DFT results

## N2 Re1 (space group P2$_1$/c)
r2SCAN results
α$_V$/3 at room temperature (r2SCAN, full QHA): 3.3 ×10⁻⁶ K⁻¹
percentage of the positive CTE contribution offset by negative-Grüneisen modes at room temperature (r2SCAN): 0.00 %

## GeV2O6 (space group P42/mnm)
r2SCAN+U results
crystallographic density D$_x$: 5.18 g/cm^3
energy above the lowest-energy combination of other phases: -1 meV per atom

## V8MoTc2 (space group C2/m), (112) surface
r2SCAN results
surface energy: 2.93 J/m^2

## ScAu2Al (space group Fm-3m)
LDA results
formation energy from the elements: -0.77 eV atom⁻¹

## SrZrO3 (space group Pnma), ion: O, by: vacancy, directions: 1
a learned potential (on structures that it relaxed and DFT didn't) results
O vacancy migration barrier along the lowest-energy path (machine-learning potential): 0.72 eV

## Fe1 Mn1 Si2 (space group P2$_1$), (021) face
r2SCAN results
surface energy: 1.91 J/m^2

## Be2TeSe (space group P-4m2)
r2SCAN+rVV10 results
net magnetic moment μ: 0.00 Bohr magnetons per atom

## Br1 Ca2 H3 (space group P$\bar{3}$m1)
r2SCAN results
modulus of elasticity in shear: 29 GPa
Young's modulus E: 72 GPa

## C1 N2 O1 Sr2 (space group C2/c)
diffusion Monte Carlo on cohesion (with LDA's fixed nodes) results
cohesive energy E$_{coh}$ from diffusion quantum Monte Carlo: 5.44 eV atom⁻¹

## Sr3TiVO7 (space group I4mm)
r2SCAN+U results
modulus of elasticity in shear: 86 GPa
Young's modulus E: 216 GPa

## As4 Sc5 Te1 (space group Immm)
r2SCAN results
net magnetic moment μ: 0.00 Bohr magnetons per atom

## Nb2 O6 Sc1 (space group P2$_1$/c)
r2SCAN results
remark: the magnetic order is undecided
net magnetic moment μ: 0.10 Bohr magnetons per atom

## pyrite-type ZnSe2 (space group Pa-3)
r2SCAN results
B$_0$: 66 GPa

## Hg1 Mg2 Se4 Zn1 (space group I$\bar{4}$2m)
HSE06 results
calculated direct band gap: 2.13 eV

## Cd1 Mg1 Te4 Zn2 (space group I$\bar{4}$2m)
HSE06 results
Heyd–Scuseria–Ernzerhof (HSE06) bulk modulus B: 42 GPa
shear modulus calculated with the HSE06 hybrid functional: 18 GPa
HSE06 Young's modulus: 47.6 GPa

## Ce1 H4 Mn1 (space group Cmcm)
HSE06 results
calculated direct band gap: 2.58 eV